Si(110), with one H on each top Si atom, etch step (*Si)(*SiH)2Si• + SF4(g) → (*Si)(*SiH)2SiF + SF3(g) (the dangling bond taking F from SF4), 1.25 nm² cell by HSE06-D3(BJ)//r2SCAN+rVV10 with a ωB97M-V cluster correction (remark: r2SCAN+rVV10 missed its lab check on barriers; its electronic state is in doubt; semilocal DFT tends to lower or remove radicals' barriers) → reverse barrier from the adsorbed products 2.14 eV
Si₀.₅Ge₀.₅(001)/SiO₂ interface with Si₀.₅Ge₀.₅ pseudomorphically strained to Si, Si dangling bond (backed by two Si and one Ge, a centre of the Pb family) near the interface, 0.9 Å into the Si0.5Ge0.5 from interface 1, total charge 0, reaction: Si• + H2O → Si-OH + H by LC-ωPBE (remark: one path at one site in one model; the bonds that change differ from those named; the released atom ends up bonded, not free; may include a change elsewhere in the stack; not checked against measurements) → reverse barrier 1.36 eV
bare Cu(111), reaction MoOCl4 → MoOCl3* + Cl* (dissociative adsorption), 0.88 nm² cell by r2SCAN+rVV10 (remark: this method missed its lab check on barriers; a higher saddle may lie on the way; the saddle covers only a later part of the step; the saddle covers only part of the step) → reverse barrier 0.08 eV
otherwise hydrogen-covered germanium (001)-(2×1) surface, reaction Sb(CH3)3(g) → Sb(CH3)2* + CH3* (dissociative adsorption) at the two atoms of one dimer (bare Ge and bare Ge), periodic surface cell, 2.56 nm² by RPBE//r2SCAN+rVV10 (remark: r2SCAN+rVV10 missed its lab check on barriers; one fragment hasn't reached its own site; other bonds change too) → reverse barrier 1.71 eV
amorphous SiO₂ presenting 1.4 free OH per nm², ligand transfer O* + GeF4 → O-GeF3* + F*, which hands F to a top Si atom (originally bonded to 4 O), 1.45 nm^2 surface supercell by HSE06-D3(BJ)//r2SCAN+rVV10 (remark: not checked against measurements; a higher saddle may lie on the way; one patch of a glass that a learned potential made; the saddle covers only a later part of the step; the saddle covers only part of the step; the site is in a strained three-membered ring; the surface is metastable, as it has a lower form) → reverse barrier 2.13 eV
Si dangling bond bonded to two O atoms and one Si atom near the interface between SiO₂ and Si(001) in model 2, 0.9 Å into the amorphous SiO2 from interface 1, total charge 0, reaction: Si-F + H2O → Si-OH + HF by RPBE (remark: one path at one site in one model; the products have a lower arrangement; not checked against measurements) → reverse barrier 0.96 eV, reaction energy 0.57 eV
an O vacancy near the interface of orthorhombic HfO2(100) on amorphous SiO2, 1.8 Å into the orthorhombic HfO2 from interface 1, total charge 0, reaction: the O vacancy + H2 → 2 H on its cations by RPBE (remark: one path at one site in one model; an end point may not be fully relaxed; more than one step, with one saddle converged; the path dips below its end; not checked against measurements) → reverse barrier 1.44 eV
bare (110) surface of In₀.₅Ga₀.₅As, etch step *InF + HF(g) → *InF-F + H (on 1 As) (HF splitting its H-F bond; once the site has reacted with 1 HF), supercell cross-section 1.46 nm² by RPBE//r2SCAN+rVV10 (remark: not checked against measurements; a higher saddle may lie on the way; other bonds change too; the alloy is an ordered stand-in; the product isn't quite the equation's; the saddle covers only a later part of the step; the saddle covers only part of the step) → reverse barrier 0.45 eV
a Ge dangling bond (backed by three Si) near the interface of SiO2 on relaxed Si0.75Ge0.25(001), 0.5 Å into the Si0.75Ge0.25 from interface 2, total charge 0, reaction: Ge• + H2O → Ge-OH + H by LC-ωPBE (remark: one path at one site in one model; the released atom ends up bonded, not free; an end point may not be fully relaxed; not checked against measurements) → reverse barrier 0.91 eV
near-interface V_O in a HfO₂/SiO₂/Si(110) heterostructure, 0.4 Å into the amorphous SiO2 from interface 3, the second interface of SiO2 with HfO2, total charge 0, reaction: Si-Si + H2 → Si-H + H-Si by r2SCAN (remark: one path at one site in one model; not checked against measurements) → reverse barrier 2.44 eV
bare monoclinic HfO2(-111), reaction AlCl3 → AlCl2* + Cl* (dissociative adsorption), 1.31 nm² cell by HSE06-D3(BJ)//r2SCAN+rVV10 (remark: r2SCAN+rVV10 missed its lab check on barriers; a higher saddle may lie on the way; the saddle covers only a later part of the step; the saddle covers only part of the step) → reverse barrier 0.40 eV
GaAs(100)-(2×2) with As–As dimers on top, one H per dimer, etch step *Ga + *AsH + HF(g) + NH3(g) → *Ga-F + *AsH-H + NH3(g) (HF splitting its H-F bond over Ga and AsH, with NH3 as the proton's relay), 1.28 nm^2 surface supercell by RPBE//r2SCAN+rVV10 (remark: not checked against measurements; a higher saddle may lie on the way; a lower path may exist; the saddle covers only a later part of the step; the saddle covers only part of the step) → reverse barrier from the adsorbed products 0.52 eV
H-covered (0001) surface of 4H-SiC, reaction SiH4(g) + H* → SiH3* + H2(g) (exchange with a surface group; the molecule's Si atom gives one of its own H atoms to the leaving group, and takes the surface's) at a surface Si atom, periodic surface cell, 0.98 nm² by r2SCAN+rVV10 (remark: not checked against measurements; the path's product lies well above the lowest) → reverse barrier from the adsorbed products 0.44 eV
unsaturated bond on a Ga atom bonded to three As atoms, close to the interface of Al₂O₃ on In₀.₅Ga₀.₅As(110), 0.8 Å into the In0.5Ga0.5As from interface 2, the lower (110) face of In0.5Ga0.5As against Al2O3, total charge 0, reaction: Ga-H → bare Ga + H in a nearby bond by RPBE (remark: one path at one site in one model; the bonds that change differ from those named; the products have a lower arrangement; not checked against measurements) → reverse barrier 0.46 eV, reaction energy 0.90 eV
clean AlN(0001)-2×2 with Al adatoms, reaction AlCl3(g) → AlCl2* + Cl* (dissociative adsorption; AlCl2 goes to the Al adatom and Cl to the Al rest atom) at an adatom and the nearest rest atom (bare Al and bare Al), 1.00 nm² cell by r2SCAN+rVV10 (remark: this method missed its lab check on barriers; a barrierless path may exist; a lower path may exist; one fragment hasn't reached its own site; other bonds change too; the saddle may be that of another motion) → reverse barrier 0.71 eV
a Ge dangling bond (backed by two Ge and one O) near the interface of HfO2 on Ge(001), 0.4 Å into the Ge from interface 2, the lower (001) face of Ge against HfO2, total charge -1, reaction: Ge-H + H in a bond of the channel → bare Ge + H2 by HISS (remark: one path at one site in one model; the bonds that change differ from those named; may include a change elsewhere in the stack; the products have a lower arrangement; not checked against measurements) → reverse barrier 1.54 eV
(101̄0) surface of β-Si₃N₄ terminated by NH₂ (4.5 nm⁻²) and NH (4.5 nm⁻²), etch step (*N)3Si(NH2) + HCl(g) → (*N)2SiCl(NH2) + *NH (HCl breaking the Si-N back bond), supercell cross-section 1.32 nm² by rev-vdW-DF2//r2SCAN+rVV10 (remark: r2SCAN+rVV10 missed its lab check on barriers; a higher saddle may lie on the way; the saddle covers only a later part of the step; the saddle covers only part of the step) → reverse barrier 0.22 eV
monolayer MoS2, with one top S in 16 missing, reaction ZnEt2 → ZnEt* + Et* (dissociative adsorption), periodic surface cell, 1.40 nm² by HSE06-D3(BJ)//r2SCAN+rVV10 (remark: r2SCAN+rVV10 missed its lab check on barriers; a structure isn't fully relaxed) → reverse barrier 0.07 eV
bare β-Ga2O3(010), etch step PF3(g) → F (on 2 Ga) + PF2 (on 1 Ga and 1 O), with the surface's Ga-O parted (PF3 breaking its P-F bond), 1.37 nm² cell by r2SCAN+rVV10 (remark: not checked against measurements; the path starts from an adduct; the saddle covers only a later part of the step; the saddle covers only part of the step; the surface is metastable, as it has a lower form) → reverse barrier 1.95 eV
bare InP(110) surface, etch step *PH2 + *PH → *P + PH3(g) (PH3 forming from PH2 and a neighbouring PH; once the site has reacted with 3 HBr), 1.47 nm^2 surface supercell by rev-vdW-DF2//r2SCAN+rVV10 (remark: not checked against measurements; a higher saddle may lie on the way; the initial surface may have a lower form; the reference surface relaxed to a lower form; the saddle covers only a later part of the step; the saddle covers only part of the step) → reverse barrier from the adsorbed products 0.26 eV
adsorbate-free Rh(111), reaction WCl4* → WCl3* + Cl* (further dissociation; following WCl5 → WCl4* + Cl*; the grafted W is bonded to four Rh of the surface), periodic surface cell, 0.99 nm² by r2SCAN+rVV10 (remark: not checked against measurements; other bonds change too; r2SCAN+rVV10's magnetism here may be an artefact) → reverse barrier 0.26 eV
bare InAs(110), etch step *In + *AsH2 + HBr(g) → *In-Br + AsH3(g) (HBr turning AsH2 into AsH3; once the site has reacted with 2 HBr), 1.57 nm² cell by r2SCAN+rVV10 (remark: not checked against measurements; a higher saddle may lie on the way; a lower path may exist; the saddle covers only a later part of the step; the saddle covers only part of the step) → reverse barrier from the adsorbed products 0.48 eV
near-interface Si dangling bond with three C back-bonds at nitrided SiO₂ on polar-face 4H-SiC, 0.7 Å into the 4H-SiC from interface 1, the Si face, (0001), of 4H-SiC against nitrided SiO2, total charge 0, reaction: Si• + NH3 → Si-NH2 + H by HSE06 (remark: one path at one site in one model; the bonds that change differ from those named; not checked against measurements) → reverse barrier 0.29 eV
regular Si-O bond near the interface of SiO2 on relaxed Si0.25Ge0.75(001), 0.4 Å into the Si0.25Ge0.75 from interface 1, total charge 0, reaction: Si-O + H2 → Si-H + H-O by r2SCAN+rVV10 (remark: one path at one site in one model; the products have a lower arrangement; not checked against measurements) → reverse barrier 0.85 eV, reaction energy 1.36 eV